First-principles data

- HfPd4Al5 (space group P4/mmm): r2SCAN calculated electronic band gap 0.00 eV
- LaCr6S8 (space group R-3): r2SCAN electronic DOS at the Fermi energy 0.19 per eV per atom
- AcAlF6 (space group R-3m): r²SCAN shifted to the HSE06 gap direct absorption onset at α = 1 μm⁻¹ 10.43 eV, calculated excess of the optical onset over the energy gap 0.58 eV, direct absorption onset at α = 10 μm⁻¹ 11.03 eV, α_direct at λ = 589 nm 0.00 per μm, maximum theoretical PV efficiency for a 0.5-micrometer-thick absorber (direct absorption only) 0.0 %
- Ba4Pt3Ge (space group Pmm2): r2SCAN Drude plasma frequency 2.20 eV, rms band velocity at the Fermi level 3.78 ×10⁵ m/s, λ × ρ0 44.1 ×10⁻¹⁶ Ω m², smallest principal plasma frequency 1.14 eV, ωp,max 3.12 eV, ρ0λ along the best axis 23.1 ×10⁻¹⁶ Ω m²
- LaRhPt4 (space group Cmmm): r2SCAN (remark: metallic, and in good metals electrons carry most of the heat) K/G 2.42, vl 4.42 km s⁻¹, shear-wave speed cs 2.28 km s⁻¹, mean acoustic wave velocity 2.56 km s⁻¹, Debye temperature TD 288 K, κ_min 0.72 W/m-K
- Cu2FeInS4 (space group I-42m): r2SCAN principal EFG component Vzz at the Cu site -0.81 ×10²¹ V/m², Cu-site field-gradient asymmetry parameter 0.20, magnitude of the Cu quadrupole coupling constant 4.30 MHz, highest nuclear quadrupole resonance frequency of copper 2.17 MHz, principal EFG component Vzz at the Fe site -0.78 ×10²¹ V/m², Fe-site field-gradient asymmetry parameter 0.34
- Ce2PrNd3N6 (space group C2/m): r2SCAN volume per atom 16.9 Å³/atom
- C8H5FeNO2S (space group P-1): r²SCAN+rVV10 DOS effective mass md* of the conduction band 12 m_0, effective density of states for electrons at T = 300 K 1.1e+21 cm⁻³, energy distance from the lowest conduction band to the next 0.00 eV, valence-band hole effective mass 23 m_0, density of states effective mass of holes 12 m_0, effective valence band density of states (300 K) 1.1e+21 cm⁻³
- TaWS4 (space group Amm2): r²SCAN+rVV10 perceptual lightness L* 62, CIELAB a* (+ red, − green) -4, b* (CIELAB color) -6, chroma C* 7
- L21 Fe2TiSb, Sb-121 Mossbauer data: r2SCAN Sb isomer shift δ (vs. InSb) 4.23 mm/s, e²qQ for Sb 0.54 mm/s, principal EFG component Vzz at the Sb site -1.23 ×10²¹ V/m², Sb-site field-gradient asymmetry parameter 0.00
- RbPrW2O8 (space group C2/c): r²SCAN shifted to the HSE06 gap refractive index in the long-wavelength limit 2.03, ε∞ 4.14, optical constant n at 589 nm 2.08, long-wavelength refractive-index anisotropy 0.041, Δn at 589 nm 0.044, Vd 32
- silicon pyrophosphate (space group P63/m): r2SCAN principal EFG component Vzz at the Si site 0.173 ×10²¹ V/m², Si-site field-gradient asymmetry parameter 0.00, principal EFG component Vzz at the P site 4.39 ×10²¹ V/m², P-site field-gradient asymmetry parameter 0.00
- La4AuN2 (space group Cmcm): r2SCAN number of electrons in occupied 2p states per N atom 3.9, band center ε_2p − EF of occupied N states -2.79 eV
- Ti4WIr3 (space group I4/mmm): r2SCAN perceptual lightness L* 84, CIELAB a* (+ red, − green) -2, b* (CIELAB color) 3, chroma C* 4
- MnNi2Rh5 (space group I4/mmm): r2SCAN stiffness coefficient c11 335 GPa, stiffness coefficient c12 169 GPa, stiffness coefficient c13 176 GPa, stiffness coefficient c33 310 GPa, stiffness coefficient c44 154 GPa, stiffness coefficient c66 136 GPa
- Tl2CoNp3O12 (space group C2/m): r²SCAN shifted to the HSE06 gap refractive index in the long-wavelength limit 2.24, ε∞ 5.03, optical constant n at 589 nm 2.35, long-wavelength refractive-index anisotropy 0.095, Δn at 589 nm 0.102, direct absorption onset at α = 1 μm⁻¹ 2.75 eV
- K6Ti2O7 (space group P21/c): r2SCAN dNN(Ti–O) 1.80 angstrom, dNN(K–O) 2.64 angstrom
- C6H8BrNO (space group P21/c): r²SCAN+rVV10 stiffness coefficient c11 18.8 GPa, stiffness coefficient c12 15.3 GPa, stiffness coefficient c13 14.5 GPa, stiffness coefficient c22 21.6 GPa, stiffness coefficient c23 16.7 GPa, stiffness coefficient c33 18.8 GPa
- Ca2CuAu (space group P21/m): r2SCAN Fermi-level density of states g(EF) in the presence of SOC 0.55 per eV per atom
- RbNa(O2)2 (space group P-1): r2SCAN E_form -0.86 eV atom⁻¹
- Fe8Co2Si (space group C2/m): r2SCAN Co local moment 2.00 Bohr magnetons, Si local moment -0.13 Bohr magnetons
- RbLi2BiI6 (space group R-3): r²SCAN+rVV10 basal-plane hole effective mass 1.6 m_0, hole effective mass along [001] 40 m_0
- calcium heptafluorotantalate (space group P21/m): r2SCAN atomization energy per atom with SOC 5.53 eV atom⁻¹
- InSn3Cl7 (space group C2/m): r²SCAN+rVV10 hole effective mass at 3° from [101] 0.73 m_0, hole effective mass along [010] 1.5 m_0, hole effective mass at 12° from [10−1] 5.7 m_0
- CaAuF6 (space group P-1): r2SCAN electron mass 2° off the [111] direction 3.3 m_0, electron mass 4° off the [11−1] direction 35 m_0
- Y2Fe2Al (space group P4/mbm): r2SCAN Y local moment -0.22 Bohr magnetons, Fe local moment 2.50 Bohr magnetons, Al local moment -0.07 Bohr magnetons
- glaserite-type K3NaMo2O8 (space group P-3m1): r2SCAN energy above the hull (EAH) 5 meV/atom, atomisation energy per atom 4.95 eV atom⁻¹, density ρ 3.22 g/cm^3
- YAuGa3 (space group I4mm): r2SCAN E_form -0.61 eV atom⁻¹
- Sc2Hf3NbN6 (space group C2/m): r2SCAN E_form -1.93 eV atom⁻¹
- CaNb2O(P4O13)(P2O7) (space group C2/m): r²SCAN with spin–orbit coupling VB spin splitting 0.00 meV, valence-band spin-splitting constant 0.00 eV Å, SOC-induced conduction-band spin splitting 0.00 meV, conduction band spin splitting parameter αc 0.00 eV Å
- Ba2MgPd3Sn4 (space group P-4m2): r2SCAN Drude plasma frequency 4.24 eV, rms band velocity at the Fermi level 5.86 ×10⁵ m/s, λ × ρ0 16.6 ×10⁻¹⁶ Ω m², smallest principal plasma frequency 2.99 eV, ωp,max 4.75 eV, ρ0λ along the best axis 13.4 ×10⁻¹⁶ Ω m²
- NaAm3I8 (space group R-3m): r²SCAN+rVV10 volume per atom 41.7 Å³/atom